compound; space group; case; method; remark; result
4H-carborundum; #186; nitrogen–arsenic complex (N_C–As_Si), ground-state structure at each charge state q; HSE06; not checked against measurements; "change in defect formation energy at -1.5% volumetric strain under hydrostatic deformation, charge state 0 114 meV; change in defect formation energy at +1.5% volumetric strain under hydrostatic deformation, charge state 0 -113 meV; change in defect formation energy at -2% biaxial strain in the (001) plane for charge state 0 346 meV; change in defect formation energy at +2% biaxial strain in the (001) plane for charge state 0 -418 meV; change in defect formation energy at -1% strain under uniaxial stress along [100] for charge state 0, most favorable orientation -28 meV; change in defect formation energy at +1% strain under uniaxial stress along [100] for charge state 0, most favorable orientation -140 meV"
cubic yttrium sesquioxide; -; nitrogen–germanium complex (N_O–Ge_Y), ground-state structure at each charge state q; HSE06; not checked against measurements; "change in defect formation energy at -1.5% volumetric strain under hydrostatic deformation, charge state 0 -132 meV; change in defect formation energy at +1.5% volumetric strain under hydrostatic deformation, charge state 0 122 meV; formation energy shift for q = 0 under -2% in-plane biaxial strain on (001), energetically preferred orientation -240 meV; formation energy shift for q = 0 under +2% in-plane biaxial strain on (001), energetically preferred orientation 76 meV; change in defect formation energy at -1% strain under uniaxial stress along [110] for charge state 0, most favorable orientation -50 meV; change in defect formation energy at +1% strain under uniaxial stress along [110] for charge state 0, most favorable orientation -8 meV"
alpha-aluminum(III) oxide; -; lanthanum–hafnium complex (La_Al–Hf_Al), ground-state structure at each charge state q; HSE06; "the supercell may bias an open shell's anisotropy; not checked against measurements"; "change in defect formation energy at -1.5% volumetric strain under hydrostatic deformation, charge state 0 738 meV; change in defect formation energy at +1.5% volumetric strain under hydrostatic deformation, charge state 0 -718 meV; change in defect formation energy at -2% biaxial strain in the (001) plane for charge state 0 2048 meV; change in defect formation energy at +2% biaxial strain in the (001) plane for charge state 0 -1927 meV; change in defect formation energy at -1% strain under uniaxial stress along [100] for charge state 0, most favorable orientation 349 meV; change in defect formation energy at +1% strain under uniaxial stress along [100] for charge state 0, most favorable orientation -347 meV"
gallium mononitride (GaN); -; vacancy–boron complex (Va_Ga–B_Ga), ground-state structure at each charge state q; HSE06; not checked against measurements; "formation energy change ΔE_form at the VBM for defect charge -1 and a -1.5% hydrostatic change in cell volume -196 meV; formation energy change ΔE_form at the VBM for defect charge -1 and a +1.5% hydrostatic change in cell volume 170 meV; ΔE_form (-2% biaxial strain, (001) plane, q = -1, EF at VBM) -510 meV; ΔE_form (+2% biaxial strain, (001) plane, q = -1, EF at VBM) 176 meV; strain-induced shift in formation energy for the lowest-energy defect orientation, uniaxial stress along [100], -1% strain, q = -1, EF = E_VBM -140 meV; strain-induced shift in formation energy for the lowest-energy defect orientation, uniaxial stress along [100], +1% strain, q = -1, EF = E_VBM -16 meV"
monoclinic hafnium(IV) oxide; #14; scandium–sulfur complex (Sc_Hf–S_O), ground-state structure at each charge state q; HSE06; not checked against measurements; "formation energy change ΔE_form at the VBM for defect charge -1 and a -1.5% hydrostatic change in cell volume 100 meV; formation energy change ΔE_form at the VBM for defect charge -1 and a +1.5% hydrostatic change in cell volume -122 meV; ΔE_form (-2% biaxial strain, (001) plane, q = -1, EF at VBM) 633 meV; ΔE_form (+2% biaxial strain, (001) plane, q = -1, EF at VBM) -551 meV; formation energy relative to the unstrained crystal at -1% strain under [100] uniaxial stress, charge -1, Fermi energy at the valence band edge 51 meV; formation energy relative to the unstrained crystal at +1% strain under [100] uniaxial stress, charge -1, Fermi energy at the valence band edge -58 meV"
monoclinic ZrO2; P21/c; Cl on O's site next to Sc on Zr's site, in its lowest form at each charge; HSE06; "the supercell may bias an open shell's anisotropy; unreliable, as a carrier is only weakly bound; not checked against measurements"; "formation energy change ΔE_form at the VBM for defect charge -1 and a -1.5% hydrostatic change in cell volume 126 meV; formation energy change ΔE_form at the VBM for defect charge -1 and a +1.5% hydrostatic change in cell volume -156 meV; ΔE_form (+2% biaxial strain, (001) plane, q = -1, EF at VBM) -432 meV; formation energy relative to the unstrained crystal at -1% strain under [100] uniaxial stress, charge -1, Fermi energy at the valence band edge 65 meV; formation energy relative to the unstrained crystal at +1% strain under [100] uniaxial stress, charge -1, Fermi energy at the valence band edge -73 meV"
diamond-cubic Ge; Fd-3m; C on Ge's site next to N on Ge's site, in its lowest form at each charge; HSE06; -; "formation energy change ΔE_form at the VBM for defect charge -1 and a -1.5% hydrostatic change in cell volume -266 meV; formation energy relative to the unstrained crystal at -2% biaxial strain in the (001) plane, most stable orientation, defect charge -1, Fermi energy at the valence band edge -598 meV; strain-induced shift in formation energy for the lowest-energy defect orientation, uniaxial stress along [110], -1% strain, q = -1, EF = E_VBM -273 meV; strain-induced shift in formation energy for the lowest-energy defect orientation, uniaxial stress along [110], +1% strain, q = -1, EF = E_VBM -30 meV"
aluminium nitride (AlN); -; sulfur–gallium complex (S_N–Ga_Al), ground-state structure at each charge state q; HSE06; not checked against measurements; "change in defect formation energy at -1.5% volumetric strain under hydrostatic deformation, charge state 0 331 meV; change in defect formation energy at +1.5% volumetric strain under hydrostatic deformation, charge state 0 -324 meV; change in defect formation energy at -2% biaxial strain in the (001) plane for charge state 0 537 meV; change in defect formation energy at +2% biaxial strain in the (001) plane for charge state 0 -554 meV; change in defect formation energy at -1% strain under uniaxial stress along [100] for charge state 0, most favorable orientation 93 meV; change in defect formation energy at +1% strain under uniaxial stress along [100] for charge state 0, most favorable orientation -104 meV"
elemental silicon (Si); -; sulfur–boron complex (S_Si–B_Si), ground-state structure at each charge state q; HSE06; -; "formation energy change ΔE_form at the VBM for defect charge +1 and a -1.5% hydrostatic change in cell volume -111 meV; formation energy change ΔE_form at the VBM for defect charge +1 and a +1.5% hydrostatic change in cell volume 101 meV; formation energy relative to the unstrained crystal at -2% biaxial strain in the (001) plane, most stable orientation, defect charge +1, Fermi energy at the valence band edge -111 meV; formation energy relative to the unstrained crystal at +2% biaxial strain in the (001) plane, most stable orientation, defect charge +1, Fermi energy at the valence band edge 317 meV; strain-induced shift in formation energy for the lowest-energy defect orientation, uniaxial stress along [110], -1% strain, q = +1, EF = E_VBM -8 meV; strain-induced shift in formation energy for the lowest-energy defect orientation, uniaxial stress along [110], +1% strain, q = +1, EF = E_VBM 36 meV"